Compound, Space group, System, Functional, Remark, Result, measured
Cu, "Fm-3m, cubic", "(111)-oriented surface, film thickness 8.2 Å", MEAM (force field), -, surface energy σ 1.17 J m-2, Cu (Fm-3m): mean surface energy 1.67 J/m² (near melting point)
ReTe2, "Pa-3, cubic", -, PBEsol, -, mean atomic volume 22.6 Å3/atom, -
Bi2O2S, I4/mmm, "(100) surface, 7.6 Å film", HSE03, -, calculated Eg 2.26 eV, -
MoO3, P6/mmm, -, PET-OMat-S (machine-learned potential), -, ω_max(Γ) of the simulation cell 849.2 cm⁻¹, -
TiNbO4, "Cmmm, orthorhombic", "(010)-oriented surface, film thickness 6.8 Å", WC, doubtful: it includes the strain energy of another functional's geometry, surface energy σ 0.68 J m-2, -
Al8P3As5, "Cm, monoclinic", "neutral arsenic-site vacancy (site 1 of 5), 32 atoms per supercell", HSEsol, -, calculated max. energy gap near EF 0.598 eV; calculated energy of the lowest unoccupied state relative to the highest occupied state 0.000 eV, -
Hg2SSe, P3m1, "(11-20) surface, 6.4 Å film", PBEsol, -, avg. NN distance rNN 2.521 Å; film thickness (nucleus to nucleus) 4.668 Å; shortest interatomic distance d_min 2.450 Å, -
InGa2Al3P3As3, "Cm, monoclinic", -, GFN1-xTB (tight binding), -, mean atomic volume 22.6 Å3/atom, -
WMo2, P-3m1, "(10-10) surface, 3.8 Å film", PBE, -, calculated Eg 0.00 eV, -
RuNiGe2, P21, "(001) surface, 4.7 Å film", r2SCAN, -, surface energy σ 1.11 J m-2, -
GaAl2As3, Imm2, -, r2SCAN, -, calculated direct band gap 1.966 eV, -
sphalerite ZnTe, -, "indium-on-zinc substitution, 1-in-16 replacement", PBEsol, -, lattice parameter a 6.107 Å; average bond length at the dopant site (4 nearest neighbors) 2.884 Å; relative change in mean atomic volume 2.515 %, -
C40 NbSi2, "P6_422, hexagonal", "(0001)-oriented surface, film thickness 6.6 Å", PBEsol, -, DOS within ~0.2 eV of EF 0.889 states/eV per atom, -
NbNiAl2, "I-4m2, tetragonal", "(100)-oriented surface, film thickness 7.5 Å", r2SCAN, doubtful: it includes the strain energy of another functional's geometry, surface energy σ 1.92 J m-2, -
Ge2Si7C3, "Cm, monoclinic", "neutral silicon-site vacancy (site 7 of 7), 36-atom simulation cell, with respect to the elemental phases", LDA, doubtful: it includes the strain energy of another functional's geometry, formation energy 3.29 eV, -
GeTiO3, R-3, "sheet, 1 layer", rev-vdW-DF2, doubtful, me* 3.75 m₀, -